DFT results

| Formula | Symmetry | experimental value | Theory | Result |
|---|---|---|---|---|
| alpha-Mn-type Re24Zr5 | - | - | r2SCAN | volume-normalized absorption cross section of a small nanosphere in water (400–700 nm) 7.8 μm²/μm³; volume-normalized absorption cross section of a small nanosphere in water (700–1350 nm) 2.9 μm²/μm³ |
| In5Ag2Ca | Immm, No. 71 | - | r2SCAN | electric field gradient Vzz at Ca 1.63 ×10²¹ V/m²; Ca-site field-gradient asymmetry parameter 0.07; absolute value of the nuclear quadrupole coupling constant of calcium 1.60 MHz; frequency of the uppermost Ca NQR line 0.343 MHz; electric field gradient Vzz at Ag -3.25 ×10²¹ V/m²; Ag-site field-gradient asymmetry parameter 0.84 |
| NbPd6Au5 | Cmmm | - | r2SCAN | nearest-neighbour Nb–Pd distance 2.75 Å; nearest-neighbour Pd–Au distance 2.75 Å |
| Fe2TiAl | P4/mmm | Fe2TiAl (phase not stated): saturation moment per atom 0.0275 μB (4.2 K) | r2SCAN | saturation magnetisation μ_0M_s 0.59 T; spin polarization at EF 2 % |
| InIr2Y4Ge4 | C2/m, No. 12 | - | r2SCAN | volume-normalized absorption cross section of a small nanosphere in water (400–700 nm) 12 μm²/μm³; volume-normalized absorption cross section of a small nanosphere in water (700–1350 nm) 4.5 μm²/μm³ |
| SrAuAl | P-6m2 | - | r2SCAN | Drude plasma frequency 5.54 eV; √⟨v_F²⟩ 7.27 ×10⁵ m/s; product of electrical resistivity ρ and carrier mean free path λ 12.4 ×10⁻¹⁶ Ω m²; ωp,min 4.92 eV; ωp,max 5.82 eV; product of bulk resistivity and mean free path (ρ0λ) along the optimal axis 12.2 ×10⁻¹⁶ Ω m² |
| Sc6Ru5Rh | Immm | - | r2SCAN | lightness (L*) 69; CIELAB red-green coordinate a* -6; b* value 0.00; chroma C* 6 |
| elpasolite BiNaCs2F6 | - | - | r2SCAN | n-type DOS effective mass 7.5 m₀; NC (300 K) 5.1e+20 per cm³; energy offset of the second conduction band from the first 0.00 eV; effective hole mass 6.7 m₀; hole DOS mass mdh 17 m₀; 300 K effective density of valence-band states NV 1.8e+21 per cm³ |
| AuLa2O4 | Cmce, No. 64 | - | r2SCAN | computed band gap Eg 0.00 eV |
| Sn4AuTe2Se | P2/m, No. 10 | - | r²SCAN+rVV10 | 5d orbital population per Au atom (occupied states) 9.6; gold 5d band centre (filled states only, Fermi level at zero) -5.03 eV; 5s orbital population per Sn atom (occupied states) 1.8; tin 5s band centre (filled states only, Fermi level at zero) -6.69 eV; 5p orbital population per Sn atom (occupied states) 2.1; tin 5p band centre (filled states only, Fermi level at zero) -3.87 eV |
| PtMg | P4/mmm, No. 123 | - | r2SCAN | nearest-neighbour Mg–Pt distance 2.73 Å |
| InKSiF6 | P312, No. 149 | - | r2SCAN | Bader volume averaged over K sites 19.7 Å³; Bader volume averaged over In sites 33.4 Å³; Bader volume averaged over Si sites 2.3 Å³; Bader volume averaged over F sites 15.9 Å³ |